First-principles data

r²SCAN+rVV10 predicts that pyridine adsorbed on amorphous HfO2 with 6.7 OH per nm² (not dissociated, surface concentration 0.84E14 cm-2) (remark: one small patch, and a learned potential made the glass) has a shortest adsorbate–surface N–Hf distance of 2.52 Å.